Calculations on tin replacing zinc (Sn<sub>Zn</sub>) in LaHg<sub>2</sub>Zn in Fm-3m (1 in 8) with PBEsol yield a density of electronic states g(E) within roughly 0.4 eV on either side of the Fermi level of 0.435 states/eV per atom.
Calculations on neutral sulfur on the tin site (S<sub>Sn</sub>) in SnZrNb<sub>2</sub>S<sub>8</sub> in P3m1 (48-atom cell) with rVV10 yield a density of electronic states g(E) within roughly 0.4 eV on either side of the Fermi level of 0.379 states/eV per atom.
With PBEsol, we obtain for the (11-20) CaAg<sub>2</sub>S<sub>2</sub> surface in P-3m1 (6.2 Å film) a conduction band minimum below the vacuum level of 3.61 eV.
Calculations on antimony replacing zinc (Sb<sub>Zn</sub>) (site 2 of 5) in 15R-ZnS in R3m (5% Sb) with BLYP yield a calculated largest eigenvalue gap in the neighborhood of the Fermi level of 1.419 eV and a calculated energy gap between occupied and unoccupied states of 0.000 eV. As measured, undoped ZnS (β (cubic)) has a band gap of 3.6 eV (direct).
Calculations on the (11-20) ZrTa<sub>2</sub>NbN<sub>4</sub> surface in P-6m2 (7.5 Å film) with r2SCAN+D3(BJ) yield a γ<sub>surf</sub> of 3.13 J m⁻².
With HSE06, we obtain for MnCoFe<sub>6</sub>Ni<sub>16</sub> in Cmmm a calculated bandgap energy of 0.00 eV.
Calculations on CdMn<sub>2</sub>Br<sub>6</sub> in C2/m with HSE06 yield a maximum spin magnetic moment on a single atom of 4.569 μB.
Calculations on Pt<sub>2</sub>BiSbAs<sub>2</sub> in P2<sub>1</sub> with MN15-L yield a calculated bandgap energy of 0.00 eV.
With PBEsol, we obtain for the (100) AgGaS<sub>2</sub> surface in Pmn2<sub>1</sub> (3.9 Å film) a γ<sub>surf</sub> of 0.27 J m⁻².
With rMS-RPBEl, we obtain for molybdenum replacing vanadium (Mo<sub>V</sub>) in ZrNbV<sub>4</sub> in F-43m (1 in 16) a density of electronic states g(E) within roughly 0.4 eV on either side of the Fermi level of 1.456 states/eV per atom.
Calculations on VOF<sub>2</sub> in Imm2 with HSE06+D3 yield a cell parameter a of 3.019 angstrom, a unit cell dimension b of 8.758 angstrom, a lattice parameter c of 3.731 angstrom, a density of 3.533 g cm⁻³, a mean distance to the closest neighbouring atom of 1.780 angstrom and a mean interlayer distance of 4.379 angstrom. Experiment gives VOF2 (phase not stated) a density of 3.396 g/cm³ (293 K, pycnometry).
With HSE06, we obtain for the (001) InAlSe<sub>2</sub> surface in C2/c (7.4 Å film) a mean distance to the closest neighbouring atom of 2.497 angstrom, a distance between the top and bottom atomic planes of the slab of 6.008 angstrom and a shortest interatomic contact of 2.248 angstrom.